Computed values

At the PBEsol ΔSCF on r²SCAN+rVV10 geometries level, an F atom (in F5Mo; bonded to Mo, and to In of the surface; F-Mo 1.93 Å, F-surface In 2.30 Å; one of 2 alike) of reacted MoF6 (split into F5MoO (with O from the slab, on In) and F (on In)) on pristine bixbyite-type In$_{2}$O$_{3}$(111) (coverage 0.56 per nm²) (remark: not checked against measurements; other products may be lower; less sure, as electrons probably drifted into a level that the hole pulls down) shows a chemical shift ΔE$_{b}$ of the fluorine 1s binding energy relative to fluorine bonded to molybdenum in MoF$_{6}$ vapour of -2.07 eV.
At the HSE06 level, a near-interface Ga vacancy, Al$_{2}$SiO$_{5}$ on (0001) GaN (1.5 Å into the GaN from interface 2, the N face, (000-1), of GaN against Al2SiO5, at a site bonded to 4 N, Fermi level at the VBM of GaN, against α-Ga) (remark: one site in one model; the defect moves or rebonds away from this site; includes a wider rearrangement of the stack; not converged with the cell's size; a hybrid's energy for a metal is a doubtful reference; not checked against measurements) shows an E$_{f}$ (q = +4) of 1.08 eV and an E$_{f}$ (q = +3) of 1.63 eV.
At the PBE0-D3(BJ)/SMD//B3LYP-D4 with no outer waters level, the aqueous conversion of [Pt(OH)$_{4}$(H$_{2}$O)$_{2}$] and C$_{2}$H$_{7}$NO into [Pt(C$_{2}$H$_{6}$NO)(OH)$_{3}$(H$_{2}$O)] with elimination of 2 H$_{2}$O (ligand, in any protonation state: ethanolamine) (remark: not checked against measurements, and ωB97M-V/SMD's mean absolute error on binding constants is 9.3 log units) shows a base-10 logarithm of the equilibrium constant at 25 °C of 17.1.
According to r²SCAN on r²SCAN+rVV10 geometries, one Cl2 molecule in SiO$_{2}$ glass with six Si atoms per OH group (represented by Si$_{36}$O$_{75}$H$_{6}$) (at one cell's lowest site, centred 2.95 Å from the nearest atom of the undisturbed glass, closest contact Cl to O 2.91 Å) (remark: not checked against measurements; the glass is a bond-switching model) has a binding energy of the dissolved species in the host (free gas as zero, negative if bound) of 0.11 eV.
At the r2SCAN level, a regular Hf–O bond near the HfO$_{2}$/GaAs(110) interface (1.8 Å into the amorphous HfO2 from interface 1, the upper (110) face of GaAs against HfO2, total charge 0, reaction: Hf-O + H2 → Hf-H + H-O) (remark: one path at one site in one model; the reactants have a lower arrangement; not checked against measurements) shows a forward reaction barrier of 1.03 eV.
According to RPBE//rev-vdW-DF2, the reaction PtCl2(CO)2* → PtCl2(CO)* + CO* on Si-terminated PtSi(011) (axes b < a < c) precovered with 5.7 Cl per nm² (1.58 nm² cell) (remark: the saddle has no imaginary mode on a rigid slab; the surface itself rearranges; the layer rearranges into a higher form than its reference, and a lower one may exist; the reactant is unbound in this method, so this means little) has a forward activation barrier from the adsorbed reactant of 3.11 eV.
According to r2SCAN, F on O's site next to interstitial H in α-SnO [P4/nmm] (charge 0, atom: F with 2 Sn at 2.15 Å and 2 O at 2.78 Å, part of the defect) has a F Bader charge q (ground state) of -0.83 e.
According to LAK ΔSCF on r²SCAN geometries, an In atom (with a share of the trapped electrons; neighbours O at 2.22, 2.26 and 2.29 Å; H at 2.09 Å; nearest metal Zn at 2.74 Å; 2.09 Å from the defect) at an O vacancy holding one H (charge -1; as H on metal; the missing O was bonded to 1 In, 1 Ga and 1 Zn; nearest metals Ga at 1.7 Å, In at 2.2 Å, Zn at 2.4 Å, Zn at 3.1 Å and Zn at 3.2 Å) in amorphous multicomponent oxide with In, Ga and Zn cations in a mole ratio of 1:1:2 (remark: not checked against measurements; a learned potential made the glass; it may ionize in a larger cell; metals trap two of the electrons, and in HSE06 such forms are almost never as stable as charge +1; without the cell's charged background, about 0.2 eV higher per unit of positive charge) has an In 3d core-level shift (CLS) from the mean In binding energy in the pristine film of -0.50 eV.
According to HSE06 on r²SCAN geometries, an In atom (bonded to 6 O; 2.70 Å from the defect) at an O vacancy with one H 2.2 Å away (charge -1; as H on metal; the missing O was bonded to 4 In; the metals nearest to the vacant site are In at 1.8 Å, In at 2.0 Å, In at 2.4 Å, In at 2.6 Å and In at 3.7 Å) in amorphous multicomponent oxide with In, Ga and Zn cations in a mole ratio of 3:1:1 (remark: such values missed their lab check, which had only other elements; a learned potential made the glass; it may ionize in a larger cell; metals trap two of the electrons, and in HSE06 such forms are almost never as stable as charge +1) has a ¹¹⁵In C_Q of 198 MHz.
At the HSE06 level, Be$_{i}$ in silicon (Si) (charge +1, spin 1/2, about D3d symmetry, nucleus: Si with 4 Si at 2.35 to 2.36 Å, 3.56 Å from the atom with the most spin, mean of 6 alike) shows a spin density integrated over the atom's Voronoi cell of 0.022 electrons, a s-projected spin magnetization within the atom's PAW sphere of 0.003 electrons, a p-orbital spin population in the atom's PAW sphere of 0.004 electrons and a N$_{d}$↑ − N$_{d}$↓ in the atom's PAW sphere of 0.002 electrons.
According to harmonic transition-state theory on RPBE//rev-vdW-DF2, the surface reaction cyclo[CH(SiI$_{3}$)CHCHCHCH]* -> cyclo[CH(SiI$_{2}$)CHCHCHCH]* + I* on mixed Ni–Si-terminated NiSi(010) (cell setting with b < a < c) has a log10 k$_{f}$(200 °C) in s⁻¹ of 6.1, a log10 k$_{f}$(300 °C) in s⁻¹ of 7.3, a log10 k$_{f}$(400 °C) in s⁻¹ of 8.1 and a log₁₀ of the surface reaction probability per collision from the gas phase at 300 °C of -7.5.
According to r2SCAN, an O atom (bonded to 3 In; 3.95 Å from the defect) at interstitial H (charge -1; as a hydroxyl; nearest metals Zn at 2.4 Å, Zn at 2.4 Å, In at 2.6 Å, In at 2.7 Å and Ga at 3.1 Å) in amorphous multicomponent oxide with In, Ga and Zn cations in a mole ratio of 5:1:6 (remark: such values missed their lab check; a learned potential made the glass; it may ionize in a larger cell; metals trap two of the electrons, and in HSE06 such forms are almost never as stable as charge +1) has a C_Q(¹⁷O) of 4.91 MHz and an EFG asymmetry parameter η of 0.66.
According to HSE06-D3(BJ)//r²SCAN+rVV10, the etch step (*O)3Si(NH2) + H2O(g) → (*O)3Si(OH) + NH3(g) (H2O replacing NH2) on α-cristobalite SiO$_{2}$ (101) slab, NH$_{2}$ coverage 4.9 nm⁻² (1.63 nm² cell) (remark: the surface is metastable, as it has a lower form) has a calculated pre-reaction bandgap of the thin slab with surface states of 6.05 eV, a vacuum-referenced highest occupied eigenvalue of the slab prior to the step of -6.70 eV, an E$_{LUMO}$ − E$_{vac}$ of the slab before reaction of -0.64 eV, a calculated thin-slab band gap including surface states after the reaction step and removal of any gaseous product of 5.76 eV, a highest occupied energy level of the slab relative to vacuum after the reaction step and removal of any gaseous product of -6.52 eV and a vacuum-aligned lowest unoccupied level of the product slab, free of gaseous products of -0.76 eV.
At the r2SCAN level, an O atom (bonded to 2 In and 1 Zn; 2.90 Å from the defect) at an O vacancy with one H 2.4 Å away (charge -1; as H on metal; the missing O was bonded to 2 In and 2 Zn; the metals nearest to the vacant site are In at 1.8 Å, Zn at 2.2 Å, In at 2.4 Å, Zn at 2.4 Å and Zn at 3.5 Å) in a-In-Zn-O (cation ratio In:Zn = 1:2) (remark: not checked against measurements; a learned potential made the glass; it may ionize in a larger cell; metals trap two of the electrons, and in HSE06 such forms are almost never as stable as charge +1; without the cell's charged background, about 0.2 eV higher per unit of positive charge; with the core hole its sign may differ) shows an initial-state O 1s binding energy relative to the average for oxygen in the defect-free film of 0.25 eV and an initial-state ΔBE(O 1s) vs. the same atom without the defect of -0.14 eV.
According to ωB97M-V//ωB97X-D3(BJ), the gas-phase dissociative ionization e⁻ + TiF2(NMe2)2 → TiF2(NMe2) + NMe2⁺ (rearranged) + 2 e⁻ (remark: not checked against measurements) has a reaction threshold energy from thermochemistry at 0 K of 8.77 eV.
According to HSE06, a near-interface Ge2O≡Ge• center with added Cl in Al$_{2}$O$_{3}$/Ge(001) (0.2 Å into the Ge from interface 2, the lower (001) face of Ge against Al2O3) (remark: one site in one model) has a net spin magnetic moment in charge state -2 of 0.00 μ_B, a nearest-neighbor distance of the Cl atom, to Ge, charge state -2 of 2.418 Å and a partial charge of the chlorine atom from intrinsic atomic orbitals, charge state -2 of -0.29 e.
At the r²SCAN ΔSCF on r²SCAN+rVV10 geometries level, a surface O atom (bonded to 2 Hf, and to Cl of the adsorbate; level with the adsorbate-free surface's top heavy atom) beside reacted ClF3 (split into ClF2 (on Hf and O) and F (on Hf)) on hydroxylated (001) face of monoclinic-phase HfO$_{2}$ bearing 7.6 bridging OH groups per square nanometer (coverage 0.95 per nm²) (remark: its lab check passed, but had no case like this; other products may be lower; less sure, as electrons probably drifted into a level that the hole pulls down) shows an O 1s core ionization energy (relative to the vacuum level of the surface with no adsorbate, calibrated using one experimental peak) of 538.83 eV, an O 1s relative binding energy (substrate line set to zero) of 3.53 eV and an O 1s XPS shift due to final-state effects, measured from the substrate's own peak of 0.66 eV.
At the r2SCAN level, P-site Si at a perfect (undissociated) screw dislocation in cubic gallium phosphide (GaP) [F$\bar{4}$3m] (Burgers vector 1/2⟨110⟩, line along ⟨110⟩, core structure: glide set, reconstructed with a double period, one defect per 15.4 Å of line) (remark: this method missed its lab check in Si) shows a binding energy to the dislocation in charge state -1 (positive = attractive) of 0.73 eV and a binding energy to the dislocation in charge state 0 (positive = attractive) of 0.84 eV.
At the detailed balance with unit sticking on optB88-vdW//rev-vdW-DF2 level, SiF$_{4}$* on Si-terminated Mo$_{5}$Si$_{3}$(110) (remark: the same calculation in rev-vdW-DF2 missed its lab check on binding energies) shows a log10 of the thermal desorption rate constant k$_{des}$ in s⁻¹ at 200 °C of 12.1, a log10 of the thermal desorption rate constant k$_{des}$ in s⁻¹ at 300 °C of 12.4 and a log10 of the thermal desorption rate constant k$_{des}$ in s⁻¹ at 400 °C of 12.7.
According to PBEsol on rescaled r²SCAN geometries, P bound to the V vacancy in hexagonal vanadium disilicide (VSi$_{2}$) [P6$_{2}$22] (P next to 8 Si and 4 V, one Si atom moved from its own site to a site of V, including the vacancy's formation, P taken from P2 gas, removed V referred to the pure element) (remark: not checked against measurements) has a solution energy without ZPE correction of 2.66 eV and a dissolution energy with r2SCAN zero-point correction of 2.70 eV.
According to BEEF-vdW on rev-vdW-DF2 geometries, an ordered monolayer of the thiol C6H6S (R-SH → RS* + ½ H2, R = phenyl) on clean rhodium (111) surface (4.02 molecules per nm², 2 per cell) (remark: not checked against measurements; a ring has leant over, and binds through its carbons) has a SAM formation energy per molecule vs the unfunctionalized surface and gas-phase precursor (negative if exothermic) of -1.36 eV.
At the r²SCAN on HSE06 geometries level, Re on Si's site in beta-Si3N4 [P63/m] (charge +1, spin 1, about Cs symmetry, nucleus: Si with 4 N at 1.71 to 1.76 Å, 2.93 Å from the atom with the most spin) (remark: the isotropic part lacks core polarization) shows an isotropic HFCC of ²⁹Si of -22.7 MHz and a ²⁹Si anisotropic hyperfine parameter b (with A∥ = a + 2b) of -1.37 MHz.
At the RPBE//rev-vdW-DF2 level, the reaction SiI3N(C(CH3)(NCH3))(CH3)* → SiI2N(C(CH3)(NCH3))(CH3)* + I* on Co/Si-terminated CoSi2(110) (remark: a lower, chelated state may have been missed; the saddle has no imaginary mode on a rigid slab; DFT didn't follow the whole path; the reactant is unbound in this method, so this means little) shows a forward activation barrier from the adsorbed reactant of 0.08 eV.
According to PBEsol on HSE06 geometries, a defect pair of a phosphorus dopant on a carbon site and a vanadium dopant on a silicon site in 4H-silicon carbide (4H polytype, charge +1, spin 1/2, on the quasi-cubic site of C and the quasi-cubic site of Si, about Cs symmetry, nucleus: Si with 4 C at 1.86 to 1.89 Å, 3.22 Å from the atom with the most spin, mean of 2 alike) (remark: the isotropic part lacks core polarization) has an isotropic HFCC of ²⁹Si of -10.8 MHz and a ²⁹Si anisotropic hyperfine parameter b (with A∥ = a + 2b) of -0.92 MHz.
According to RPBE, the Σ5 (210)[001] symmetric tilt GB in CsCl-type RuAl with Cl on Al sites (0.84 solute atoms per nm²) (remark: not checked against measurements) has a segregation energy at the most favourable site relative to the corresponding bulk RuAl site, negative if bound of -1.20 eV.
At the HSE06 level, a Ga$_{Zr}$-Ta$_{Zr}$ pair in baddeleyite (zirconia) (charge -1, spin 1/2, about C1 symmetry, nucleus: Zr with 7 O at 2.06 to 2.33 Å, 3.27 Å from the atom with the most spin) (remark: hardly checked against measurements for such a metal; the isotropic part lacks core polarization) shows a ⁹¹Zr dipolar hyperfine term T (A∥ = a$_{iso}$ + 2T) of 1.70 MHz.
At the ωB97M-V//ωB97X-D3(BJ) level, the gas-phase protolysis Rh(MeCp)(chd) + CH3CH2OH → Rh(CH3CH2O)(chd) + MeCpH (MeCpH: 1-methylcyclopentadiene, chd: 1,3-cyclohexadiene) shows an Eckart transmission coefficient for the highest-energy transition state at 100 °C of 1, an Eckart transmission coefficient for the highest-energy transition state at 200 °C of 1, an Eckart transmission coefficient for the highest-energy transition state at 300 °C of 1 and an Eckart transmission coefficient for the highest-energy transition state at 400 °C of 1.
According to r2SCAN, an As$_{N}$-N$_{i}$ pair in gallium nitride (GaN) (net spin 0 μB at charge +3 and 1 μB at charge +2) (remark: it has rearranged away from the named sites; one charge is never the lowest (negative U)) has a mass-weighted atomic displacement between the relaxed +3 and +2 charge states of 12.52 amu^½ Å and a maximum ionic displacement between the +3 and +2 charge states of 0.96 Å.
At the RPBE on r²SCAN geometries level, interstitial zinc (Zn$_{i}$) diffusion in hexagonal palladium silicide (Pd$_{2}$Si) [P$\bar{6}$2m] (remark: not checked against measurements; a lower path may be missing) shows an in-plane migration barrier, (001) plane of 3.20 eV, an upper bound on the migration barrier for three-dimensional diffusion of 3.27 eV and a formation energy of the highest transition state for Zn migration, referenced to bulk Zn of 3.11 eV.
According to r2SCAN, manganese diffusion via vacancies in tetragonal titanium trialuminide (TiAl$_{3}$) [I4/mmm] (starting from Mn on Al's site and a vacancy of Al, whose lowest pair has Mn moved to Ti's site, rich limits set by the pure elements or spontaneous vacancies, ignoring other compounds) (remark: this method missed its lab check; a lower, disordered structure isn't counted; an upper bound; diffusion in real samples may be far faster) has a Q with thermal equilibrium vacancies (Ti-rich limit) of 2.85 eV and a Q with thermal equilibrium vacancies (Al-rich limit) of 3.43 eV.
According to HSE06 on r²SCAN+rVV10 geometries, P21/c Hf$_{0.5}$Zr$_{0.5}$O$_{2}$ co-doped with 6.25% La on the cation sublattice and 3.12% H on the anion sublattice (stress-free, one quasi-random Hf15Zr15La2O62H2 cell) (remark: not checked against measurements) has an energy relative to the polar orthorhombic Pca2_1 phase of -36.7 meV per formula unit.
According to r²SCAN+rVV10, one H2O molecule in a-GeSe (at one cell's bottleneck, in a ring of 8 Ge and 6 Se atoms, centred 2.29 Å from the nearest atom of the undisturbed glass, closest contact O to Ge 2.09 Å, at the transition state) (remark: a learned potential made the glass; a lower path may be missing) has a maximum guest harmonic frequency in the frozen-host approximation of 3320 1/cm, a 2nd largest harmonic wavenumber of the guest species with the host immobilized of 2950 1/cm, a harmonic vibrational frequency of the guest's 3rd highest mode with the glass atoms frozen of 1520 1/cm, an ω$_{harm}$ of the guest (4th highest mode, fixed host) of 790 1/cm, an ω$_{harm}$ of the guest (5th highest mode, fixed host) of 680 1/cm and an ω$_{harm}$ of the guest (6th highest mode, fixed host) of 450 1/cm.